With DFT-r2SCAN, we obtain for a Sc₃Rh₄Ga(0001) slab [R3̄m, rhombohedral] a work function of 4.42 eV.
In experiments on Ca2GeO4 (Pnma), the density is 3.53 g/cm³ (γ, olivine type). Calculations on Ca₂GeO₄ [Pnma, orthorhombic] with r²SCAN+U yield a density of 3.56 g/cm³ and an energy above competing phases of -34 meV/atom.
With r²SCAN+U+rVV10, we obtain for Mn₂SnCl₆ [P3̄1m, trigonal] a largest atomic moment of 4.49 μB, a magnetisation of 0.00 T and a lead of parallel spins over the best other order of -2 meV per magnetic atom.
With DFT-HSE06, we obtain for KNa2CuO2 [I4mm] a theoretical band gap of 3.33 eV.
With r²SCAN+rVV10, we obtain for In2GeSe4 [C2/m] a formation energy of -0.50 eV/atom.
With r²SCAN+rVV10, against HSE06's band edges, we obtain for a Sn dopant on a Sb site in Sb(N₃)₃ [P1̄, triclinic] a defect's deepest level, from the nearer band edge of 1.13 eV and a defect's donor level, below the conduction-band bottom of 1.13 eV.
Calculations on InAlO₃ [C2/m, monoclinic] with DFT-r2SCAN yield a shear modulus of 73 GPa and a Young's modulus of 190 GPa.
With DFT-HSE06, we obtain for Sr₃Sn₂O₇ [Cmcm, orthorhombic] a theoretical least direct gap of 4.26 eV, a theoretical band gap with spin-orbit coupling of 4.14 eV, a density of 5.99 g/cm³ and an energy above competing phases of 2 meV/atom.
Calculations on VWSe₂S₂ [P6̄m2, hexagonal] with DFT-r2SCAN yield a bulk modulus of 37 GPa.
With DFT-r2SCAN, we obtain for the (310) surface of La3Ag3Bi4 [I-43d] a surface energy of 0.84 J/m2.
Calculations on the (010) surface of AgSi29N40 [P1] with DFT-r2SCAN yield a surface energy of 2.14 J/m2.
With r²SCAN+rVV10, we obtain for CuIn32As7P24 [Cmm2] a volume of 26.0 Å³/atom.
Calculations on LaPt₂Al₃ [C2/m, monoclinic] with DFT-r2SCAN yield a shear modulus of 46 GPa and a Young's modulus of 122 GPa.
With r²SCAN+rVV10, we obtain for Y₅InSe₄ [I4/m, tetragonal] a shear modulus of 44 GPa and a Young's modulus of 111 GPa.
Calculations on an Au₂InGa₂(101̄0) slab [P6₃/mmc, hexagonal] with DFT-r2SCAN yield a work function of 4.13 eV.
Calculations on Tb₄ZnSi₃ [Pmc2₁, orthorhombic] (ISPIN = 1) with DFT-r2SCAN yield a formation energy of -0.78 eV/atom.